Computed values

Crystal & Symmetry & Case & Method & Remark & Result \\
\hline
4H-silicon carbide & P63mc & substitutional Cu impurity at the Si site, 4H polytype, hexagonal (h) Si site, charge -2, 1 unpaired electron, no free-carrier scattering, 1e20 defects/cm³ & r2SCAN + T-matrix and Boltzmann transport & this method missed its lab check on dopants that give free carriers; the defect's scattering is probably a little low; leaves out scattering by the defect's spin or reorientation; rough, as its electronic state depends on the k-points; sensitive to a small gap between the defect's levels & κ_L (⊥ c, 300 K) 163 W/m-K; c-axis lattice thermal conductivity κ_L at 300 K 148 W/m-K \\
zinc-blende ZnTe & - & substitutional Ge impurity at the Zn site, neutral, 1e20 defects/cm³ & HSE06 (partly with r2SCAN force constants) + T-matrix and Boltzmann transport & the same calculation in r2SCAN missed its lab check; from a small supercell, whose images affect the defect strongly & lattice thermal conductivity at 300 K with defect scattering from the mass difference only 17.9 W/m-K; κ_lat at 300 K with the defect modeled as a pure force-constant perturbation 7.33 W/m-K \\
cubic boron phosphide & - & substitutional Cu impurity at the B site, charge -2, no free-carrier scattering, 1e20 defects/cm³ & HSE06 (partly with r2SCAN force constants) + T-matrix and Boltzmann transport & the same calculation in r2SCAN missed its lab check on dopants that give free carriers; from a small supercell, whose images affect the defect strongly & lattice thermal conductivity at 300 K with defect scattering from the mass difference only 202 W/m-K; κ_lat at 300 K with the defect modeled as a pure force-constant perturbation 272 W/m-K \\
corundum-type gallium oxide & - & substitutional Zn impurity at the Ga site, charge +1, 2 unpaired electrons, no free-carrier scattering, 1e20 defects/cm³, averaged over directions & PBEsol (partly with r2SCAN force constants) + T-matrix and Boltzmann transport & the same calculation in r2SCAN missed its lab check on dopants that give free carriers; the defect's scattering is probably a little low; leaves out scattering by the defect's spin or reorientation; the change in the bonds probably reaches beyond the atoms calculated; sensitive to a small gap between the defect's levels & LTC at 300 K with a 20 nm boundary MFP 5.35 W/m-K; LTC at 300 K with a 100 nm boundary MFP 8.11 W/m-K; LTC at 300 K with a 1000 nm boundary MFP 11.8 W/m-K \\
cubic indium oxide & - & substitutional Se impurity at the O site, charge +4, Se relaxed off the site, like an interstitial beside a vacancy, no free-carrier scattering, 1e20 defects/cm³ & r2SCAN + T-matrix and Boltzmann transport & this method missed its lab check on dopants that give free carriers; the defect's scattering is probably a little low & LTC at 300 K with a 20 nm boundary MFP 2.72 W/m-K; LTC at 300 K with a 100 nm boundary MFP 3.74 W/m-K; LTC at 300 K with a 1000 nm boundary MFP 5.66 W/m-K \\
zincite (zinc oxide) & - & substitutional Mn impurity at the Zn site, charge +1, 4 unpaired electrons, no free-carrier scattering, 1e20 defects/cm³, averaged over directions & r2SCAN + T-matrix and Boltzmann transport & this method missed its lab check on dopants that give free carriers; the defect's scattering is probably a little low; leaves out scattering by the defect's spin or reorientation & LTC at 300 K with a 20 nm boundary MFP 9.82 W/m-K; LTC at 300 K with a 100 nm boundary MFP 17.9 W/m-K; LTC at 300 K with a 1000 nm boundary MFP 27.3 W/m-K \\
indium gallium zinc oxide & R3m & ordered model & r2SCAN + Boltzmann transport (3- and 4-phonon and isotope scattering) & not checked against measurements; the real, disordered material conducts heat much less well & c-axis lattice thermal conductivity κ_L at 300 K 17.3 W/m-K \\
beta-Si3N4 & P63/m & P on Si's site, charge -3, P relaxed off the site, like an interstitial beside a vacancy, no free-carrier scattering, averaged over directions & HSE06 (partly with r2SCAN force constants) + T-matrix and Boltzmann transport & the same calculation in r2SCAN missed its lab check on dopants that give free carriers; the defect's scattering is probably a little low; may not be converged in the phonon mesh; this method makes the pure crystal's conductivity far too high & 300 K lattice thermal conductivity at a defect density of 1E17 cm-3 204 W/m-K; phonon thermal conductivity at 300 K and a defect density of 1 × 10¹⁸ cm⁻³ 198 W/m-K; lattice thermal conductivity (LTC) with 1 × 10^19 defects/cm^3 at T = 300 K 161 W/m-K; κ_L at 300 K with 1 × 10²⁰ defects/cm³ 82.9 W/m-K; lattice thermal conductivity κ_L (300 K, 1e21 defects/cm³) 33.7 W/m-K \\